First-principles data

1. BaHfSe3 [Pnma]: r2SCAN+rVV10 formation energy from the elements -1.94 eV atom⁻¹